Calculated properties

According to r²SCAN, substitutional Ag on the Au site in rhombohedral AuHfN in #166 (sublattice concentration 1/8) has a unit-cell parameter a of 3.539 Å, a c lattice constant of 27.14 Å, an avg. dopant–NN distance (15 neighbors) of 3.298 Å and a volumetric strain based on volume per atom of 0.191 %.
According to TASK, a neutral missing Zn atom in orthorhombic Ga2O4Zn in #74 (simulation box of 28 atoms) has a total magnetization of the cell of 1.999 Bohr magnetons and a largest on-site spin moment of 0.240 Bohr magnetons.
At the SevenNet-l3i5 (machine-learned potential) level, rhombohedral ordered In0.75Ga0.25As0.25Sb0.75 in #160 shows a softest optical mode frequency at q = 0 (negative if unstable) of 26.63 1/cm.
According to SevenNet-l3i5 (machine-learned potential), triclinic ordered FeSi4As1.5P2.5 in #1 has a V/N of 16.8 A^3/atom.
At the mBEEF level, a neutral missing Ti atom in hexagonal Ca2Ir3Ti in #194 (simulation box of 36 atoms) shows a N(E) within ~0.4 eV of E_F of 0.673 states/eV per atom.
According to MACE-MPA-0 (machine-learned potential), substitutional Fe on the Cu site (site 2 of 5) in tetragonal AlCu7Y2 in #115 (sublattice concentration 1/28) has a ΔE_sub of 0.71 eV.
According to r²SCAN+rVV10, substitutional Sn on the Se site (site 4 of 4) in 6R-Se2Ta (x_Sn = 25%) has a N(E) within ~0.4 eV of E_F of 0.456 states/eV per atom.
At the HSE06 level, the tetragonal Co4Ni5(001) surface in #139 (film thickness 3.5 Å) (remark: doubtful: the run may have ended in a false, metastable or unconverged electronic or spin state) shows a N(E) within ~0.2 eV of E_F of 0.259 states/eV per atom, a spin polarization near the Fermi level of 27.04 % and a largest on-site spin moment of 2.263 Bohr magnetons.
At the PBEsol level, K2PtCl6-type Cl6Rb2Ti shows a K_0 of 14 GPa.
According to r²SCAN, the tetragonal Mg5Zn(110) surface in #123 (film thickness 6.7 Å) has a surface formation energy of 0.80 J/m2.
According to PBEsol, monoclinic NiP3W2 in #12 has a N(E) within ~0.4 eV of E_F of 0.431 states/eV per atom.
At the HSE06+D3(BJ) level, a 2D sheet of monoclinic AsS4Ti in #10 (1 monolayer) (remark: doubtful: it includes the strain energy of another functional's geometry) shows a ΔH_f of -0.66 eV/atom.
At the BEEF-vdW level, the tetragonal BaSe4TiZn(100) surface in #125 (film thickness 16.3 Å) (remark: doubtful: it includes the strain energy of another functional's geometry) shows a surface formation energy of 0.24 J/m2.
At the r²SCAN-L level, substitutional Se on the S site in monoclinic Ag3F2S in #12 (sublattice concentration 1/5) shows a N(E) within ~0.4 eV of E_F of 0.257 states/eV per atom.
According to HSE06, the orthorhombic AsIn3P2(100) surface in #31 (film thickness 10.5 Å) has an EA of 3.87 eV.
At the HSE06 level, the rhombohedral Bi2SbTe(10-10) surface in #166 (film thickness 4.0 Å) shows a theoretical band-gap energy of 0.00 eV.
At the r²SCAN0 level, neutral antisite Ga on the In sublattice in tetragonal ordered In0.5Ga0.5BN2 in #121 (simulation box of 72 atoms) shows a theoretical widest gap in the density of states around E_F of 4.417 eV and a theoretical energy separation between the highest filled and lowest empty states of 4.417 eV.
According to MACE-MPA-0 (machine-learned potential), cubic AuCa4Mg in #216 has a Hill shear modulus of 13.04 GPa, a Young's modulus (Voigt–Reuss–Hill average) of 33.73 GPa, a single-crystal elastic constant C11 of 48.44 GPa, a single-crystal elastic constant C12 of 16.57 GPa, a single-crystal elastic constant C44 of 11.40 GPa and a ν (Hill average) of 0.293.
At the LDA level, substitutional Se on the I site (5-fold site) in tetragonal Cs3I6La in #84 (sublattice concentration 1/24) (remark: doubtful: it includes the strain energy of another functional's geometry) shows a ΔE_sub of 2.61 eV.
At the LDA level, hexagonal Hf2MnO3 in #190 (remark: doubtful: it includes the strain energy of another functional's geometry) shows a ΔH_f of -2.44 eV/atom.
According to r²SCAN, substitutional Li on the Pd site (site 2 of 2) in tetragonal Pd3W in #139 (x_Li = 16.7%) has a N(E) within ~0.4 eV of E_F of 0.690 states/eV per atom.
According to r²SCAN, substitutional Ca on the Mg site in tetragonal As2BaCuMg in #119 (sublattice concentration 1/5) has a N(E) within ~0.4 eV of E_F of 0.465 states/eV per atom.
According to GFN1-xTB (tight binding), P substituting for Se (next to 4 Mo) in NaMo6Se8 in R-3 (1 in 16) has a N(E) within ~0.4 eV of E_F of 0.703 states/eV per atom.
At the HSE06 level, Li3Lu3Se5S in Cm shows a K_0 of 46 GPa.
According to r²SCAN, N substituting for O (site 1 of 5) in NaBaScSi2O7 in P21/m (1 in 14) has a theoretical widest gap in the density of states around E_F of 3.390 eV and a theoretical energy separation between the highest filled and lowest empty states of 1.840 eV.
According to LDA (VWN), the monoclinic AgBr2I(100) surface in #12 (film thickness 14.7 Å) (remark: doubtful: it includes the strain energy of another functional's geometry) has a surface formation energy of 0.16 J/m2.
According to MN12-SX, monoclinic AlKSSe in #5 has a threshold energy for strong absorption (10 per micrometer) of 4.612 eV, a reflectance at 589 nm of 12.14 %, a n(589 nm) of 2.069, an optical extinction coefficient at a wavelength of 589 nm of 0.000, a n(193 nm) of 2.528 and an optical extinction coefficient at a wavelength of 193 nm of 1.282.
According to PET-OMat-S+D3(BJ) (machine-learned potential), substitutional Al on the Sn site (next to 6 S) in monoclinic ordered SnS1.2Se0.8 in #8 (sublattice concentration 1/10) has a ΔE_sub of -0.84 eV.
At the HSE06 level, the rhombohedral Br6K3La(11-20) surface in #148 (film thickness 4.1 Å) shows a theoretical band-gap energy of 3.62 eV.
At the rev-vdW-DF2 level, monoclinic Li2Mn3Te4 in #8 shows a N(E) within ~0.4 eV of E_F of 0.560 states/eV per atom, a spin polarization near the Fermi level of -21.10 % and a largest on-site spin moment of 4.122 Bohr magnetons.
At the r²SCAN+rVV10 level, Bi substituting for Ni in La2NiPtO6 in C2/m (1 in 4) (remark: not the ground state) shows a total magnetization of the cell of 5 Bohr magnetons and a largest on-site spin moment of 1.580 Bohr magnetons.
At the PBEsol level, the (101) surface of V5RuFe4 in P4/mmm (8.5 Å film) (remark: doubtful) shows a N(E) within ~0.2 eV of E_F of 1.081 states/eV per atom, a spin polarization near the Fermi level of 16.89 % and a largest on-site spin moment of 1.319 Bohr magnetons.